Calculated properties

Within HSE, Pb2YNbO6 (C2/m) (+1.6% biaxial strain in the (001) plane) is found to have a volume of 14.5 Å³ per atom.
In2GaAl2P5 (I-4m2) was studied in MACE-MPA-0 (machine-learned potential), where its elastic constant C44 equals 50.19 GPa, its Poisson's ratio (Hill average) equals 0.298, its Vickers hardness (empirical estimate) equals 5.841 GPa, its longitudinal speed of sound in a polycrystal equals 6.059 km/s, its transverse speed of sound in a polycrystal equals 3.248 km/s and its elastic Debye temperature equals 379.6 K.
Within GGA-PBEsol, CoPtF6 (P-31c) is found to have a bulk modulus of 69 GPa.
Within PBEsol+DMFT, Ca4FeNi2C5 (C2/m) (remark: not the ground state) is found to have a largest lasting moment of a d shell in the paramagnet of 1.749 μB, a largest instantaneous moment of a d shell of 2.216 μB and a mass enhancement of the quasiparticles of 3.853.
Within GGA-PBEsol, Fe2CoPt2Ni3 (Pmmm) (at 16 GPa) is found to have a density of states within about 0.2 eV of the Fermi level of 0.706 states/eV per atom, a spin polarisation near the Fermi level of -38.70 % and a largest spin moment on one atom of 2.828 μB.
Within TM, iridium pernitride (IrN2) (P21/c) (-1.5% biaxial strain in the (100) plane) is found to have a hole mass (harmonic mean over directions) of 0.414 m_e.
Within GGA-PBEsol, monoclinic fergusonite lutetium niobate (+2% uniaxial strain along [010], other dimensions held) is found to have a calculated band gap of 3.55 eV.
Within r²SCAN, Ba2PdS (R-3m) is found to have a formation energy of -1.41 eV per atom.
Within rev-vdW-DF2, HfSTe (Aem2) is found to have a volume of 26.6 Å³ per atom.
Fe5B2 (Cmmm) was studied in HSE, where its magnetic moment equals 1.84 μB per atom.
Within MACE-MPA-0 (machine-learned potential), ScRu2 (Fd-3m) is found to have a longitudinal speed of sound in a polycrystal of 5.798 km/s, a transverse speed of sound in a polycrystal of 2.630 km/s and an elastic Debye temperature of 346.2 K.
Within HSE, WMoPAs3 (Cm) is found to have a formation energy of -0.29 eV per atom.
epsilon-dititanium nitride was studied in HSE, where its density of states within about 0.2 eV of the Fermi level equals 0.349 states/eV per atom.
Within HSE, SnZn5Se2Te4 (P3m1) is found to have an electron effective mass of 0.72 electron masses.
K2FeSe2O6 (R-3m) was studied in OFR2, where its hole mass (harmonic mean over directions) equals 6.522 m_e and its largest spin moment on one atom equals 3.572 μB.
Within evGW@r²SCAN, Rb2SrSn2S4 (C2/m) is found to have a calculated smallest direct gap of 2.097 eV.
Within GGA-PBEsol, V4CrSi3 (I4/mcm) (on the lattice of Mo4CrSi3) is found to have a density of states within about 0.4 eV of the Fermi level of 0.883 states/eV per atom.
Within SevenNet-l3i5 (machine-learned potential), Mn4GaPb3 (R3) (remark: without LO-TO splitting) is found to have a highest zone-center phonon of 220 cm⁻¹.
Within HSE06@PBE, PbHgSeTe (P3m1) is found to have a calculated band gap of 0.43 eV.
Within OFR2, Zr6RuRh (I4/mmm) (-3.6% biaxial strain in the (001) plane) is found to have a density of states within about 0.2 eV of the Fermi level of 1.034 states/eV per atom.
Al4S4BrClI2 (P1) was studied in vdW-DF2, where its volume equals 30.6 Å³ per atom.
Within r²SCAN, B2AsBi (R3m) (-2% uniaxial strain along [11-20]) is found to have a lattice constant a of 3.632 Å, a lattice constant c of 35.82 Å, a density of 7.532 g/cm³, a mean distance to the nearest neighbour of 2.148 Å, a shortest distance from Bi to its first shell of neighbours of 2.262 Å and a longest distance from Bi to its first shell of neighbours of 2.396 Å.
FePtNiCu (I-4m2) was studied in MACE-MPA-0 (machine-learned potential) (remark: without LO-TO splitting), where its highest zone-center phonon equals 229 cm⁻¹.
Cs2GeBr4 (I4/mmm) was studied in WC, where its bulk modulus equals 19 GPa.
PtAuS2 (P2/m) was studied in MACE-MPA-0 (machine-learned potential), where its volume equals 20.1 Å³ per atom.
In2Ga3Al3As8 (P3m1) (-1.6% biaxial strain in the (10-10) plane) was studied in HSE, where its volume equals 23.7 Å³ per atom.
Within GGA-PBEsol, Ge6SSe3Te2 (P3m1) (+2% biaxial strain in the (0001) plane) is found to have a volume of 23.1 Å³ per atom.
Within MS-B86bl, HfTiN2O (I4mm) (remark: doubtful) is found to have an electron effective mass of 0.34 electron masses.
Within r²SCAN, Rb4O8ICl3 (Imm2) (+1% uniaxial strain along [010]) is found to have a volume of 20.6 Å³ per atom.
Pd5AuIn4 (P4/mmm) (+3% biaxial strain in the (100) plane) was studied in r²SCAN, where its lattice constant c equals 16.63 Å, its density equals 11.28 g/cm³, its mean distance to the nearest neighbour equals 2.819 Å, its shortest distance from Pd to its first shell of neighbours equals 2.770 Å, its longest distance from Pd to its first shell of neighbours equals 3.381 Å and its strain normal to the (100) plane equals -4.323 %.
Within SG4, NaAgZn2F6 (P4/mmm) is found to have a hole mass (harmonic mean over directions) of 1.190 m_e.
Within r²SCAN, CaAuF5 (P-1) is found to have an elastic Debye temperature of 208.0 K.